Simulation summary

Calculations on the (110) surface of zinc-blende CdS (F-43m) (14.4 Å film) with GGA-PBEsol yield a mean distance to the closest neighbouring atom of 2.493 Å, a slab thickness between the outermost nuclei of 12.71 Å and a shortest nearest-neighbor distance of 2.451 Å. With GGA-PBE, we obtain for the (110) surface of MnCoPdNi (Pmm2) (4.3 Å film) a mean distance to the closest neighbouring atom of 2.444 Å, a slab thickness between the outermost nuclei of 2.257 Å and a shortest nearest-neighbor distance of 2.351 Å. Calculations on corundum-type V2O3 (0001) (film 9.6 angstroms in thickness) with GGA-PBE yield a mean distance to the closest neighbouring atom of 1.901 Å, a slab thickness between the outermost nuclei of 8.356 Å and a shortest nearest-neighbor distance of 1.787 Å. Calculations on a (001) film of YAs (ca. 12 Å thick, outermost yttrium exchanged for lutetium) with GGA-PBE yield a mean distance to the closest neighbouring atom of 2.846 Å, a geometric thickness (center to center of the outermost atoms) of 8.858 Å and a substituent–host nearest-neighbor distance in the film of 2.775 Å. Calculations on the (10-10) surface of wurtzite MgTe (P63mc) (4.0 Å film) with GGA-PBEsol yield a mean distance to the closest neighbouring atom of 2.720 Å, a slab thickness between the outermost nuclei of 1.999 Å and a shortest nearest-neighbor distance of 2.720 Å. With r2SCAN+D3(BJ), we obtain for a sheet of ordered Sb2Se0.5Te2.5 (C2/m, monoclinic) (thickness 1 layer) a mean distance to the closest neighbouring atom of 2.992 Å, a geometric thickness (center to center of the outermost atoms) of 7.386 Å, a unit cell dimension a of 4.219 Å and a b lattice parameter of 7.303 Å. Calculations on the (100) surface of NbMo (Cmmm) (8.1 Å film) with GGA-PBE yield a mean distance to the closest neighbouring atom of 2.685 Å, a slab thickness between the outermost nuclei of 6.340 Å and a shortest nearest-neighbor distance of 2.624 Å. With GGA-PBEsol, we obtain for Ga2Ta3 (1 0 0) (P4/mbm, tetragonal) (film 3.4 angstroms in thickness) a mean distance to the closest neighbouring atom of 2.695 Å, a slab thickness between the outermost nuclei of 2.534 Å and a shortest nearest-neighbor distance of 2.686 Å.